According to HSE06 + one-dimensional multiphonon theory, a silicon-on-nitrogen antisite in beta-Si3N4 (N site type: 3 × Si at mean 1.74 Å, spin polarization 1 μB at q = 0 and 0 μB at q = -1, metastable minimum used for q = 0) (remark: one charge is never the lowest (negative U); such values missed their lab check badly, and real capture can be far faster) has a direct multiphonon capture cross-section at 300 K (electron capture at charge 0) of 8.2e-24 cm², a direct multiphonon capture cross-section at 150 K (electron capture at charge 0) of 1.3e-24 cm², a direct multiphonon capture cross-section at 450 K (electron capture at charge 0) of 5.4e-23 cm², a direct multiphonon capture coefficient at 300 K (electron capture at charge 0) of 1.1e-16 cm³/s and an activation energy of the capture cross-section near 300 K (electron capture at charge 0) of 0.10 eV.
According to HISS + one-dimensional multiphonon theory with HSE06 coupling, a vacancy of O next to interstitial H in InGaZnO4 [P2/m] (with its cations ordered, on the O site with 1 Ga + 3 In neighbours at a mean 2.15 Å, net spin 0 μB at charge +3 and 1 μB at charge +2, in a metastable form at charge +2) (remark: one charge is never the lowest (negative U); the pair isn't bound at some charges; an unsure charge correction; from an extrapolated curve; near or past the s-wave limit, so it only shows fast capture; such values missed their lab check badly, and real capture can be far faster) has a direct multiphonon capture cross-section at 300 K (electron capture at charge +3) of 1.1e-11 cm².
According to HSE06 + one-dimensional multiphonon theory, a phosphorus-for-oxygen substitution in baddeleyite-type HfO2 (O site type: 4 × Hf at mean 2.20 Å, spin polarization 1 μB at q = +4 and 0 μB at q = +3) (remark: it has rearranged away from the named sites; one charge is never the lowest (negative U); the host also self-traps holes; the repulsion is overstated; such values missed their lab check badly, and real capture can be far faster) has a direct multiphonon capture cross-section at 300 K (hole capture at charge +3) of 4e-24 cm², a direct multiphonon capture cross-section at 450 K (hole capture at charge +3) of 8.9e-23 cm², a direct multiphonon capture coefficient at 300 K (hole capture at charge +3) of 2.6e-17 cm³/s and an activation energy of the capture cross-section near 300 K (hole capture at charge +3) of 0.21 eV.
At the r2SCAN + one-dimensional multiphonon theory with HSE06 coupling level, a selenium-vacancy complex (Se(Si)–V(Si)) in Si (spin state with total moment 1 μB for defect charge +1 and 2 μB for defect charge 0) (remark: the spin is unsure; the carrier changes its orbital on the way; from an extrapolated curve; such values missed their lab check badly, and real capture can be far faster) shows a direct multiphonon capture cross-section at 300 K (hole capture at charge 0) of 4.3e-15 cm².
According to HISS + one-dimensional multiphonon theory with HSE06 coupling, a platinum-for-silicon substitution in alpha-quartz SiO2 [P3221, #154] (spin state with total moment 1 μB for defect charge +1 and 2 μB for defect charge 0) (remark: the spin is unsure; a lower electronic state was found; from an extrapolated curve; depends on where the coupling is taken; such values missed their lab check badly, and real capture can be far faster) has a direct multiphonon capture cross-section at 300 K (hole capture at charge 0) of 3.6e-16 cm².
According to HSE06 + one-dimensional multiphonon theory, a platinum-for-silicon substitution in 4H-SiC (hexagonal Si site, spin moment 2 μB in charge state 0 and 3 μB in charge state -1) (remark: the spin is unsure; other routes probably dominate; such values missed their lab check badly, and real capture can be far faster) has a direct multiphonon capture cross-section at 300 K (electron capture at charge 0) of 1.2e-20 cm², a direct multiphonon capture cross-section at 150 K (electron capture at charge 0) of 8.2e-21 cm², a direct multiphonon capture cross-section at 450 K (electron capture at charge 0) of 2.7e-20 cm², a direct multiphonon capture coefficient at 300 K (electron capture at charge 0) of 2.3e-13 cm³/s and an activation energy of the capture cross-section near 300 K (electron capture at charge 0) of 0.04 eV.
According to HSE06 + one-dimensional multiphonon theory, tungsten in an interstitial position in GaN (total magnetic moment 1 μB for q = +3 and 2 μB for q = +2, metastable configuration at q = +3) (remark: the carrier changes its orbital on the way; other routes probably dominate; depends on where the coupling is taken; such values missed their lab check badly, and real capture can be far faster) has a direct multiphonon capture cross-section at 300 K (electron capture at charge +3) of 1.3e-21 cm², a direct multiphonon capture cross-section at 150 K (electron capture at charge +3) of 2.4e-22 cm², a direct multiphonon capture cross-section at 450 K (electron capture at charge +3) of 7.7e-21 cm², a direct multiphonon capture coefficient at 300 K (electron capture at charge +3) of 3.5e-14 cm³/s and an activation energy of the capture cross-section near 300 K (electron capture at charge +3) of 0.10 eV.
According to DD-r2SCAN + one-dimensional multiphonon theory with HSE06 coupling, a silver-for-gallium substitution in beta-Ga2O3 [C2/m, #12] (Ga site type: 6 × O at mean 2.00 Å, spin polarization 0 μB at q = +2 and 1 μB at q = +1) (remark: a lower electronic state was found; the host also self-traps holes; the repulsion is overstated; depends on where the coupling is taken; such values missed their lab check badly, and real capture can be far faster) has a direct multiphonon capture cross-section at 300 K (hole capture at charge +1) of 5e-20 cm².
At the HSE06 + one-dimensional multiphonon theory level, a rhodium-for-aluminum substitution in sapphire (Al2O3) (spin state with total moment 1 μB for defect charge -3 and 0 μB for defect charge -4) (remark: one charge is never the lowest (negative U); an unsure charge correction; the repulsion is overstated; depends on where the coupling is taken; such values missed their lab check badly, and real capture can be far faster) shows a direct multiphonon capture cross-section at 300 K (electron capture at charge -3) of 7.6e-23 cm², a direct multiphonon capture cross-section at 450 K (electron capture at charge -3) of 1.8e-21 cm², a direct multiphonon capture coefficient at 300 K (electron capture at charge -3) of 1.4e-15 cm³/s and an activation energy of the capture cross-section near 300 K (electron capture at charge -3) of 0.22 eV.
According to DD-r2SCAN + one-dimensional multiphonon theory with HSE06 coupling, a gold-for-gallium substitution in GaP (spin state with total moment 3 μB for defect charge +1 and 2 μB for defect charge 0) (remark: the spin is unsure; such values missed their lab check badly, and real capture can be far faster) has a direct multiphonon capture cross-section at 300 K (hole capture at charge 0) of 3.2e-14 cm².